rev-vdW-DF2//r²SCAN+rVV10 predicts that the etch step (*O)3SiF + HCl(g) + H2O(g) → (*O)2SiClF + *OH + H2O(g) (HCl breaking the Si-O back bond, with H2O as the proton's relay) on amorphous SiO2 with 4.1 OH per nm² (at the Si that starts bonded to F at 1.58, O at 1.60, O at 1.61 and O at 1.63 Å, whose 1.63 Å bond breaks, 1.45 nm² cell) (remark: r2SCAN+rVV10 missed its lab check on barriers; a lower path may exist; one patch of a glass that a learned potential made; one site of one small amorphous model; the reference surface relaxed to a lower form; the surface is metastable, as it has a lower form) has an activation barrier (from the adsorbed state) of 1.04 eV, a transition-state energy (relative to the separated reactants) of 0.06 eV, a reverse barrier (from the adsorbed products) of 1.55 eV and an overall barrier (largest rise from any state to a later one, desorption included) of 1.04 eV.

r²SCAN+rVV10 gives the reaction H* + H* → H2(g) (recombinative desorption) at neighbouring atoms of two dimers in one row (Si-H and Si-H) on Si(001) 2×1 surface without co-adsorbates (2.36 nm² supercell) (remark: this method missed its lab check on barriers; a bare dimer is flat rather than buckled in some state; the reference surface relaxed to a lower form) an activation barrier of 2.26 eV and a reverse barrier (from the adsorbed products) of 0.13 eV.